Relaxed structures from a DFT study of one F atom on free-standing graphene with a divacancy

They can include metastable forms, forms that only their symmetry keeps from distorting, and reference structures, such as a clean host or a free molecule. Many lattices were held, and may come from another functional. Learned potentials proposed many of the starting structures, and made any amorphous part.

A sheet (70 C and 1 F atoms), relaxed in r2SCAN+rVV10:
71
Lattice="14.7365 0 0 -7.3683 12.7622 0 0 0 14" pbc="T T F"
C 12.993 0.009 6.109
C 1.802 0.068 6.14
C 4.298 0.307 6.102
C 6.751 0.349 6.087
C 9.201 0.386 6.083
C 11.65 0.453 6.093
C 1.704 1.507 6.142
C 13.86 1.51 6.123
C 4.239 1.717 6.111
C 6.704 1.774 6.101
C 9.142 1.803 6.1
C 11.539 1.846 6.105
C 0.433 2.2 6.132
C 2.964 2.34 6.13
C 5.469 2.468 6.111
C 7.919 2.508 6.111
C 10.347 2.536 6.11
C 12.798 2.451 6.119
C 0.53 3.714 6.126
C 3.003 3.795 6.125
C -1.886 3.861 6.125
C 5.478 3.893 6.125
C 7.927 3.932 6.135
C 10.376 3.946 6.131
C -0.637 4.522 6.124
C 1.778 4.49 6.122
C 4.241 4.576 6.125
C 6.707 4.64 6.139
C 11.631 4.604 6.133
C 9.16 4.657 6.148
C -3.074 6.015 6.145
C -0.601 5.96 6.119
C 1.834 5.955 6.111
C 4.288 6.028 6.122
C -1.818 6.691 6.131
C 0.626 6.687 6.107
C 3.071 6.73 6.108
C 5.526 6.8 6.136
C -1.79 8.105 6.128
C 0.657 8.122 6.094
C 3.118 8.187 6.095
C 5.578 8.264 6.128
C -0.564 8.829 6.1
C 1.888 8.87 6.084
C 4.362 8.974 6.099
C -2.98 10.224 6.143
C -0.555 10.258 6.085
C 1.9 10.297 6.074
C 4.403 10.432 6.087
C -1.775 10.959 6.096
C 0.661 10.991 6.074
C 3.127 11.049 6.074
C 5.683 11.269 6.112
C -4.27 12.324 6.135
C -1.824 12.377 6.092
C 0.621 12.413 6.078
C 3.08 12.461 6.081
C 6.732 6.076 6.156
C 9.187 6.071 6.177
C 10.441 6.742 6.171
C 7.964 6.808 6.19
C -4.263 8.156 6.194
C 7.998 8.231 6.226
C -3.013 8.819 6.161
C 6.817 9.037 6.17
C 6.876 10.515 6.172
C -4.184 10.914 6.2
C 9.257 8.896 6.257
C -5.406 10.291 6.317
C 8.212 11.248 6.523
F 8.082 11.512 7.926

A sheet (70 C and 1 F atoms), relaxed in r2SCAN+rVV10:
71
Lattice="14.7365 0 0 -7.3683 12.7622 0 0 0 14" pbc="T T F"
C 9.137 1.806 6.037
C 11.53 1.863 6.033
C 10.338 2.543 6.017
C 10.371 3.952 6.02
C 11.623 4.609 6.035
C 9.152 4.659 6.034
C -3.077 6.02 6.038
C 9.182 6.072 6.039
C 10.44 6.743 6.028
C -4.261 8.155 6.026
C -3.01 8.815 6.029
C 9.257 8.893 6.04
C -2.975 10.224 6.035
C -5.417 10.298 6.047
C -4.168 10.912 6.043
C 1.758 0.002 6.132
C 4.289 0.299 6.091
C 6.752 0.347 6.072
C 9.209 0.386 6.068
C 11.663 0.469 6.084
C 4.228 1.708 6.121
C 6.7 1.772 6.077
C 5.46 2.465 6.108
C 7.914 2.505 6.052
C 12.779 2.468 6.079
C -1.894 3.868 6.07
C 5.472 3.889 6.124
C 7.921 3.935 6.055
C -0.641 4.522 6.115
C 6.703 4.64 6.096
C -0.602 5.957 6.104
C 6.736 6.079 6.11
C -1.82 6.691 6.062
C 0.626 6.684 6.134
C 7.963 6.802 6.071
C -1.79 8.104 6.053
C 0.657 8.121 6.12
C 8.005 8.24 6.077
C -0.559 8.829 6.079
C 1.889 8.87 6.146
C 6.843 9.05 6.147
C -0.548 10.256 6.07
C 1.902 10.296 6.123
C -1.77 10.96 6.055
C 0.664 10.99 6.087
C 8.243 11.225 6.113
C -4.275 12.306 6.088
C -1.826 12.373 6.07
C 0.624 12.413 6.074
C 3.09 12.469 6.104
C 13.018 0.093 6.167
C 1.671 1.466 6.16
C 13.832 1.499 6.157
C 0.416 2.186 6.169
C 2.946 2.317 6.153
C 0.521 3.704 6.156
C 2.992 3.78 6.168
C 1.769 4.481 6.17
C 4.234 4.572 6.16
C 1.831 5.949 6.165
C 4.286 6.029 6.175
C 3.07 6.728 6.179
C 5.529 6.816 6.162
C 3.119 8.186 6.179
C 5.592 8.273 6.189
C 4.36 8.981 6.207
C 4.384 10.419 6.222
C 6.971 10.557 6.183
C 3.132 11.048 6.152
C 5.713 11.311 6.508
F 5.705 11.293 7.983

A sheet (70 C and 1 F atoms, net moment 1 μB), relaxed in r2SCAN+rVV10:
71
Lattice="14.7365 0 0 -7.3683 12.7622 0 0 0 14" pbc="T T F"
C 4.3 0.287 6.082
C 6.755 0.333 6.082
C 9.199 0.366 6.098
C 11.645 0.419 6.14
C 1.702 1.488 6.112
C 4.252 1.7 6.076
C 6.716 1.755 6.078
C 9.152 1.786 6.102
C 2.978 2.319 6.087
C 5.479 2.449 6.076
C 7.932 2.487 6.091
C 10.356 2.52 6.15
C 3.016 3.776 6.099
C 5.49 3.877 6.086
C 7.941 3.916 6.105
C 1.799 4.484 6.129
C 4.259 4.559 6.095
C 6.72 4.622 6.098
C 9.167 4.637 6.135
C 1.85 5.947 6.137
C 4.305 6.016 6.109
C 6.749 6.057 6.11
C 9.193 6.053 6.137
C 3.087 6.717 6.123
C 5.541 6.788 6.112
C 7.977 6.78 6.123
C -4.257 8.14 6.139
C 0.667 8.107 6.141
C 3.132 8.169 6.125
C 8.012 8.221 6.128
C 5.595 8.251 6.123
C -3.003 8.8 6.135
C -0.554 8.814 6.138
C 1.896 8.852 6.126
C 4.371 8.947 6.124
C 9.259 8.879 6.13
C 6.843 9.024 6.128
C -2.974 10.212 6.113
C -0.546 10.239 6.114
C -5.426 10.291 6.122
C 1.905 10.277 6.113
C 4.41 10.406 6.129
C 6.936 10.536 6.133
C -4.168 10.902 6.108
C -1.768 10.943 6.103
C 0.67 10.97 6.104
C 3.135 11.027 6.113
C 5.667 11.235 6.143
C 8.241 11.212 6.125
C -4.272 12.298 6.095
C -1.824 12.362 6.086
C 0.625 12.397 6.091
C 3.077 12.437 6.108
C 5.573 12.674 6.142
C -5.603 12.757 6.11
C 11.561 1.831 6.206
C 0.504 2.234 6.171
C 0.56 3.714 6.172
C 10.389 3.925 6.168
C -0.623 4.515 6.228
C 11.64 4.588 6.201
C -0.59 5.94 6.193
C -3.065 6.003 6.177
C -1.812 6.675 6.182
C 0.642 6.67 6.157
C 10.449 6.728 6.151
C -1.787 8.09 6.152
C 12.782 2.453 6.322
C -1.881 3.848 6.263
C -0.834 1.496 6.524
F -0.692 1.232 7.924

A sheet (70 C and 1 F atoms, net moment 1 μB), relaxed in r2SCAN+rVV10:
71
Lattice="14.7365 0 0 -7.3683 12.7622 0 0 0 14" pbc="T T F"
F -6.619 12.329 6.737
C 2.002 0.351 7.039
C -5.451 10.248 7.047
C -4.226 10.947 7.02
C 8.065 10.853 7.039
C -4.232 12.358 7.048
C 4.335 0.34 7.144
C 1.78 1.699 7.133
C -3.033 8.833 7.139
C 9.24 8.837 7.143
C -3.017 10.25 7.091
C 6.787 10.371 7.132
C -1.799 10.972 7.139
C 6.763 0.357 7.209
C 9.206 0.38 7.242
C 11.655 0.436 7.233
C -0.839 1.548 7.196
C 4.275 1.756 7.184
C 6.726 1.778 7.23
C 0.467 2.284 7.171
C 3.028 2.443 7.184
C 12.818 2.45 7.233
C 5.497 2.483 7.219
C 0.543 3.769 7.196
C -1.875 3.869 7.232
C 3.033 3.865 7.209
C 5.495 3.904 7.233
C 1.789 4.535 7.202
C -0.639 4.552 7.214
C 4.264 4.603 7.224
C 6.721 4.627 7.243
C 11.642 4.599 7.241
C -3.071 6.012 7.22
C -0.611 5.985 7.209
C 1.828 5.985 7.207
C 4.285 6.034 7.223
C 9.191 6.048 7.229
C 6.734 6.051 7.233
C -1.831 6.706 7.204
C 0.616 6.708 7.202
C 3.064 6.739 7.212
C 10.44 6.726 7.209
C 5.514 6.767 7.224
C 7.966 6.759 7.219
C -4.271 8.135 7.164
C -1.812 8.127 7.175
C 0.639 8.139 7.196
C 3.099 8.186 7.207
C 5.537 8.202 7.209
C 7.985 8.181 7.183
C -0.584 8.845 7.179
C 1.866 8.873 7.202
C 4.335 8.944 7.202
C 6.766 8.917 7.184
C -0.577 10.268 7.175
C 1.879 10.298 7.209
C 4.375 10.407 7.196
C 0.645 10.994 7.204
C 3.106 11.039 7.214
C 5.624 11.215 7.171
C -1.813 12.393 7.164
C 0.626 12.415 7.22
C 3.08 12.45 7.232
C 5.608 12.714 7.196
C 9.16 1.796 7.257
C 11.562 1.832 7.253
C 7.94 2.5 7.252
C 10.366 2.522 7.263
C 7.944 3.921 7.253
C 10.392 3.931 7.257
C 9.173 4.635 7.252

A sheet (70 C and 1 F atoms, net moment 1 μB), relaxed in r2SCAN+rVV10:
71
Lattice="14.7365 0 0 -7.3683 12.7622 0 0 0 14" pbc="T T F"
C 6.762 8.896 6.341
C 6.797 10.343 6.305
C 8.045 10.879 6.252
C 6.756 0.355 6.432
C 9.206 0.372 6.4
C 11.665 0.412 6.41
C 6.734 1.775 6.408
C 9.174 1.785 6.385
C 11.59 1.815 6.405
C 5.506 2.482 6.424
C 7.953 2.491 6.381
C 10.39 2.507 6.389
C 12.845 2.451 6.43
C -1.864 3.873 6.434
C 3.044 3.87 6.424
C 5.504 3.899 6.383
C 7.955 3.912 6.369
C 10.408 3.921 6.392
C -0.632 4.561 6.45
C 4.271 4.6 6.386
C 6.732 4.618 6.363
C 9.185 4.625 6.377
C 11.649 4.598 6.414
C -3.072 6.014 6.426
C -0.613 5.997 6.441
C 1.829 5.99 6.43
C 4.286 6.03 6.377
C 6.741 6.042 6.355
C 9.197 6.037 6.384
C -1.836 6.715 6.442
C 0.612 6.714 6.441
C 3.065 6.736 6.399
C 7.97 6.749 6.362
C 10.44 6.724 6.42
C 5.516 6.756 6.361
C 0.628 8.144 6.444
C 3.093 8.18 6.397
C 5.535 8.184 6.357
C 7.984 8.171 6.36
C 9.232 8.844 6.418
C 1.858 8.873 6.424
C 4.327 8.926 6.374
C -5.482 10.263 6.444
C 1.866 10.292 6.423
C 4.358 10.382 6.383
C 0.632 10.992 6.443
C 3.099 11.027 6.405
C 5.613 11.175 6.365
C 0.618 12.413 6.422
C 3.078 12.438 6.402
C 5.587 12.629 6.42
C -0.775 1.606 6.482
C 4.283 1.762 6.501
C 3.043 2.451 6.496
C 0.557 3.794 6.487
C 1.8 4.548 6.453
C -4.281 8.138 6.452
C -1.828 8.136 6.465
C -3.053 8.845 6.487
C -0.596 8.851 6.469
C -0.593 10.275 6.482
C -1.818 10.982 6.532
C -1.831 12.398 6.496
C 4.312 0.347 6.563
C 0.501 2.312 6.568
C -3.048 10.267 6.561
C -4.262 10.97 6.633
C 1.819 1.718 6.685
C -4.26 12.388 6.765
C 1.964 0.387 7.03
F -6.423 12.605 7.748
